Calculated properties

| Formula | Symmetry | Case | Functional | Remark | Result |
|---|---|---|---|---|---|
| m-zirconium(IV) oxide | - | Mg_Zr–C_O pair, charge 0, spin 1, on the O site with 3 Zr at a mean 2.09 Å, about C1 symmetry, nucleus: O with 3 Zr at 2.03 to 2.13 Å, 2.76 Å from the atom with the most spin | DD-PBE0 on HSE06 geometries | the sign means little, as η is near 1 | nuclear quadrupole coupling constant of ¹⁷O -0.67 MHz |
| clean Mo(110) | - | band of the bend of CH bonded to two C and Ru (the 5th highest in wavenumber of 6 such; 2 modes per cell) at the reacting site after the step RuCp2 → Ru(C5H5)* + C5H5*, cell area 1.1 nm² | r2SCAN+rVV10 | such values missed their lab check in r2SCAN+rVV10; the product may have lower forms | intensity-weighted mean harmonic frequency 882 cm^-1; harmonic frequency with H replaced by D 703 cm^-1 |
| zinc-blende Si0.5Ge0.5 | #216 | W_Si, an ordered alloy, charge 0, spin 1, about Td symmetry, nucleus: Si with 4 Ge at 2.40 Å, 3.95 Å from the atom with the most spin, mean of 12 alike | hybrid DFT (HSE06) | the isotropic part lacks core polarization | eigenvalue of A(²⁹Si) closest to zero -16.1 MHz; ²⁹Si A-tensor principal component of second-largest magnitude -16.1 MHz; silicon-29 hyperfine interaction along the principal axis of strongest coupling -18.9 MHz |
| initially bare TiN(100), after 2.8 exchanges per nm² of N for 3 Cl | - | one impact of a neutral 25 eV Ar atom, incident along the normal, aimed at a point 0.1 Å from the highest Ti atom, on a line that passes 0.10 Å from Ti at the top and 0.09 Å from N 1.9 Å below the top, slab at 0 K, depths below the host's highest atom, negative above it | r2SCAN molecular dynamics | one trajectory, not a mean | projectile depth in the 48.5 fs snapshot -1.71 Å; projectile depth in the 64.8 fs snapshot -2.33 Å; projectile depth in the 81.5 fs snapshot -2.99 Å; projectile depth in the 98.2 fs snapshot -3.65 Å; projectile depth in the 115.1 fs snapshot -4.31 Å; projectile depth in the 131.9 fs snapshot -4.97 Å |
| gaseous BHF2 | - | name: difluoroborane | G0W0@ωB97X-D3(BJ)//ωB97X-D3(BJ) | not checked against measurements | binding energy of occupied level 6 counted down from the HOMO, degenerate levels counted once 20.7 eV; binding energy of occupied level 7 counted down from the HOMO, degenerate levels counted once 38.4 eV; binding energy of occupied level 8 counted down from the HOMO, degenerate levels counted once 39.2 eV |
| ordered Hf0.5Zr0.5O2 | #7 | W_Hf–Ga_Hf pair, polar orthorhombic phase, Hf and Zr in alternate (001) planes, charge 0, spin 1/2, about C1 symmetry, nucleus: Zr with 7 O at 2.02 to 2.32 Å, 3.46 Å from the atom with the most spin | r2SCAN on HSE06 geometries | - | ∫(ρ↑ − ρ↓) dV over the atom's Voronoi cell 0.005 electrons |
| unpassivated Ge(100) p(2×2) surface with buckled dimers | - | reaction N2H4 → NHNH2* + H* (dissociative adsorption), 1.28 nm² surface cell | transition-state theory on HSE06-D3(BJ)//r2SCAN+rVV10 | r2SCAN+rVV10 missed its lab check on barriers | base-10 logarithm of the per-site rate (s⁻¹, per free site) of barrier crossing from the gas at 1 Torr and 400 °C 1.8; log10 k (s⁻¹) for barrier crossing from the adsorbed state, 100 °C -3.9; log10 k (s⁻¹) for barrier crossing from the adsorbed state, 200 °C -0.5; log10 k (s⁻¹) for barrier crossing from the adsorbed state, 300 °C 1.7; log10 k (s⁻¹) for barrier crossing from the adsorbed state, 400 °C 3.3 |
| the second transition state in the aqueous cleavage of the Si-P bond of SiH2(OH)-PH2 (a cluster model of phosphorus-doped silicon) by water (helped by NH3) | - | 3 further explicit waters, etchant at 1 mol/L, associative path; at this point: Si-P breaks | B3LYP-D4/C-PCM | - | distance between the central Si and the leaving P 2.994 Å; unsigned wavenumber of the imaginary mode 105 cm^-1 |
| a shorted capacitor of wurtzite Al0.67Sc0.33N (0001) between W(110) electrodes | - | 8 cation planes thick, ordered alloy with zigzag chains of the rarer cation, bcc W strained to fit the film, abrupt single-domain model, with 1/3 N removed for each outermost cation at its top interface, polarized toward the top interface | LDA on r2SCAN+rVV10 geometries | not checked against measurements; includes any change in the interface's reconstruction | energy change from the stoichiometric interface (relative to N2 at 0 K, uncorrected) 3.14 eV per N removed |
| TaN (tantalum(III) nitride) | #189 | Cd interstitial migration | DFT (r2SCAN) | - | Bader charge on Cd in the most stable configuration -0.50 e; magnetic moment of the cadmium atom in the minimum-energy configuration 0 Bohr magnetons; relaxation volume in the lowest-energy state 23.4 Å³; shortest Cd-N distance in the lowest-energy state 2.14 Å; shortest Cd-Ta distance in the lowest-energy state 2.41 Å |
| amorphous Si3N4 surface terminated with 4.3 NH2 and 4.3 NH groups per nm² | - | band of the wag of NH2 bonded to Si (the higher in wavenumber of 2 such; one mode per cell) at the reacting site after the step N-H* + SiMe3(NMe2) → N-SiMe3* + HNMe2, cell area 1.2 nm² | r2SCAN+rVV10 | not checked against measurements; one small patch, and a learned potential made the glass; the product may have lower forms | infrared intensity per cell for polarization perpendicular to the surface 13 km/mol |
| the gas-phase dissociative electron attachment e⁻ + GaMe3(NCMe) → GaMe3⁻ + MeCN | - | NCMe: acetonitrile | CCSD(T)//ωB97X-D3(BJ) | not checked against measurements | reaction threshold energy from thermochemistry at 0 K 0.58 eV |
| amorphous H12Si108 (a-Si:H, 10 at.% H) | - | reaction Si-H + HBr → Si-Br + H2 of one molecule with one Si-H bond, one 1.49 Å Si–H bond picked for a low transition state, attacked Si bonded to H at 1.49 Å and Si at 2.32, 2.32 and 2.35 Å, leaving H bonded to 1 Si | rev-vdW-DF2 on r2SCAN+rVV10 geometries | not checked against measurements; a learned potential made the glass; some cells of the glass have a lower form | energy of the pre-reaction complex relative to the gas-phase molecule and the bare glass -0.16 eV |
| polar o-Hf0.5Zr0.5O2 co-doped with cation-site Sc (6.25%) and anion-site H (3.12%) | - | zero external stress, random alloy modelled by one Hf15Zr15Sc2O62H2 SQS | DFT (r2SCAN) | not checked against measurements | mean optical dielectric constant 4.88 |
| clean Re(0001) | - | ordered monolayer of the amine C10H6F17N (R-NH2 → RNH2*, R = 1H,1H,2H,2H-perfluorodecyl), molecular coverage 3.05 nm⁻², 1 per periodic cell | rev-vdW-DF2 | - | number of tail bonds in the gauche conformation 1 per cell; average number of bonds formed with the substrate 1 per molecule; N–Re adsorption bond length (N of the molecule, Re of the surface) 2.34 Å |
| amorphous oxide of Ga and Zn in the atomic ratio 1:1 | - | O atom (bonded to 3 Ga and 1 Zn; to 2 Ga and 1 Zn without the defect; 3.54 Å from the defect) at an O vacancy holding one H (charge -1; as H on metal; the missing O was bonded to 1 Ga and 3 Zn; nearest metals Zn at 1.7 Å, Zn at 1.9 Å, Ga at 2.2 Å, Zn at 2.6 Å and Ga at 3.2 Å) | HSE06 on r2SCAN geometries | such values missed their lab check; a learned potential made the glass; metals trap two of the electrons | ¹⁷O quadrupole coupling constant (C_Q) 3.00 MHz |
| wurtzite AlN | P63mc | Ca on Al's site next to Mg on Al's site, charge -1, spin 1/2, about Cs symmetry, nucleus: Al with 4 N at 1.87 to 1.90 Å, 4.5 Å from the atom with the most spin, mean of 2 alike | hybrid DFT (HSE06) | rough, as it's sensitive to the k-mesh; the isotropic part lacks core polarization | ²⁷Al Fermi contact coupling A_iso 3.41 MHz; b(²⁷Al) = (A∥ − A_iso)/2 1.43 MHz |
| amorphous phase of In-Ga-Zn-O with 1:3:2 cation stoichiometry | - | O atom (bonded to 1 In, 1 Ga and 2 Zn; 3.85 Å from the defect) at interstitial H (charge -1; as H on metal; nearest metals Ga at 1.8 Å, Zn at 1.8 Å, Zn at 2.8 Å, In at 2.9 Å and Ga at 3.1 Å) | LAK on r2SCAN geometries | such values missed their lab check; a learned potential made the glass; usually not the lowest form at this charge | ¹⁷O quadrupole coupling constant (C_Q) 3.52 MHz |
| amorphous In-Ga oxide (In:Ga = 2:1) | - | Ga atom (neighbours O at 1.83, 1.86, 2.08 and 2.11 Å; H at 1.54 Å; nearest metal In at 3.20 Å; 1.54 Å from the defect) at an O vacancy holding two H (charge 0; as two H on metals; the missing O was bonded to 1 In and 2 Ga; nearest metals Ga at 1.9 Å, Ga at 2.0 Å, In at 2.5 Å, In at 3.1 Å and In at 3.3 Å) | LAK on r2SCAN geometries | such values missed their lab check; a learned potential made the glass | C_Q(⁷¹Ga) -35.4 MHz; EFG tensor asymmetry 0.68 |
| diamond cubic elemental silicon | - | Sn_Si–Au_Si pair, N↑ − N↓ equivalent to 1 μB at q = 0 and 0 μB at q = -1 | HISS | such values missed their lab check | Eem for electron capture at q = 0 (vertical, if radiative) 0.34 eV; vertical optical transition energy for electron ionization at q = -1 0.65 eV; vertical emission energy for recombination of a valence band hole with the defect in charge state -1 0.77 eV; vertical photoionisation energy for hole release from charge state 0 1.08 eV |
| Ti(CH3)Cl* → TiCl* + CH3* step on Al-terminated Al3Ti(110) already holding 5.7 Al(CH3)* per nm² | - | surface cell area 1.4 nm² | harmonic transition-state theory on rev-vdW-DF2 | this method missed its lab check on clean surfaces' barriers; the layer has a lower arrangement that the search missed; the saddle has no imaginary mode on a rigid slab; the search may have missed a lower arrangement of the layer | log10 of the forward rate constant in s⁻¹ at 200 °C 5.5; log10 of the forward rate constant in s⁻¹ at 300 °C 6.8; log10 of the forward rate constant in s⁻¹ at 400 °C 7.7 |
| isolated Au_ad on Co(0001) (biaxial tension, ε = 3%) | - | - | transition-state theory on RPBE | not checked against measurements | hopping rate per path in the easiest direction at 25 °C 3.8e+10 s⁻¹ |
| amorphous phase of In-Ga-Zn-O with 1:3:6 cation stoichiometry | - | Zn atom (bonded to 3 O; to 4 O without the defect; 2.71 Å from the defect) at an O vacancy holding one H (charge +1; as H on metal; the missing O was bonded to 4 Zn; nearest metals Zn at 1.8 Å, Zn at 2.1 Å, Zn at 2.7 Å, Zn at 2.8 Å and Ga at 3.5 Å) | HSE06 on r2SCAN geometries | such values missed their lab check; a learned potential made the glass | ⁶⁷Zn C_Q 51.4 MHz |
| monolayer hexagonal BN (h-BN), freestanding | - | one impact of a neutral 35 eV Ar atom, incident along the normal, aimed at a point 0.1 Å from the middle of the widest gap between the top atoms, on a line that passes 1.35 Å from N at the top and 1.38 Å from B at the top, slab at 0 K, depths below the host's highest atom, negative above it | r2SCAN molecular dynamics | one trajectory, not a mean | slab kinetic energy at 66.9 fs 17.93 eV; slab kinetic energy at 92.5 fs 16.52 eV; slab kinetic energy at 114.2 fs 15.99 eV; slab kinetic energy at 154.6 fs 17.30 eV |
| uncoated rutile-phase TiO2(110) | - | ordered monolayer of the carboxylic acid C3H6O2 (R-COOH → RCOO* + H*, R = ethyl, H* on a surface anion), molecular coverage 3.49 nm⁻², 2 per periodic cell | optB88-vdW on rev-vdW-DF2 geometries | this kind of calculation missed its lab check; sensitive to the slab's thickness; such changes were mostly too negative; protons moved, so the layer isn't quite the equation's product | vacuum level shift ΔE_vac on coating, excluding band bending -1.89 eV |
| α-quartz silicon(IV) oxide | #154 | Na_i–C_Si pair, charge 0, spin 1/2, about C1 symmetry, nucleus: C with 3 O at 1.32 to 1.38 Å, part of the defect and with the most spin | PBEsol on HSE06 geometries | - | isotropic ¹³C hyperfine coupling constant 417 MHz; dipolar ¹³C hyperfine coupling constant T (A∥ = a_iso + 2T) 65.5 MHz; ∫(ρ↑ − ρ↓) dV over the atom's Voronoi cell 0.630 electrons |
| the intermediate in the aqueous cleavage of the Ga-As bond of Ga(OH)2(H2O)-AsH2 (a cluster model of GaAs) by water | - | 4 further explicit waters, in pure water, hydrolysis; at this point: with the bond whole and no new group other than water on the metal | ωB97M-V/SMD//B3LYP-D4 | - | Ga(central)–As(leaving) Wiberg index 0.32; leaving-arsenic IAO charge 0.24 e |
| bare Ta(110) | - | reacted OH (split into O (on Ta) and H (on Ta)), coverage 0.81 per nm² | r2SCAN on r2SCAN+rVV10 geometries | other products may be lower | work function after adsorption 4.77 eV |
| bare NiAl(110) | - | ordered monolayer of the thiol C6H6S (R-SH → RS* + ½ H2, R = phenyl), 3.46 molecules per nm², 2 per cell | BEEF-vdW on rev-vdW-DF2 geometries | not checked against measurements | per-molecule reaction energy ΔEr (from the uncoated surface and gaseous reactant, ΔEr < 0 favorable) -1.02 eV; work function of the bare surface 4.91 eV |
| gas-phase reaction Ru(acac)2(CO) + SiH3NHSiH3 → RuH(N(SiH3)2)(acac)2(CO) | - | second reactant: a molecular model of an imide bridge; surface modeled: silicon nitride; acac: acetylacetonate | transition-state theory with Eckart tunneling on PW6B95-D3(BJ)//ωB97X-D3(BJ) | not checked against measurements | log10 rate constant (cm3 molecule-1 s-1, 100 °C, high-P limit) -33.6; log10 rate constant (cm3 molecule-1 s-1, 200 °C, high-P limit) -29.9; log10 rate constant (cm3 molecule-1 s-1, 300 °C, high-P limit) -27.5; log10 rate constant (cm3 molecule-1 s-1, 400 °C, high-P limit) -25.7 |
| rutile TiO2 with 1 Ti replaced by Sr and 2 by Ta in a supercell of 16 formula units | - | most stable of the configurations tested, unstressed, P1 space group | DFT (LDA) | not checked against measurements; the rutile cell can't hold a distortion that may lower it | computed Eg 1.85 eV |
| alpha-aluminum(III) oxide | #167 | Mo_Al, charge +1, spin 1, about C1 symmetry, nucleus: Al with 6 O at 1.85 to 1.97 Å, 3.27 Å from the atom with the most spin | hybrid DFT (HSE06) | - | ²⁷Al nuclear quadrupole coupling constant (NQCC) 1.56 MHz; asymmetry parameter of the electric-field-gradient (EFG) tensor 0.51; ∫(ρ↑ − ρ↓) dV over the atom's Voronoi cell 0.004 electrons; s-orbital spin population in the atom's PAW sphere 0.001 electrons; p-orbital spin population in the atom's PAW sphere 0.002 electrons; d-projected spin magnetization within the atom's PAW sphere 0.001 electrons |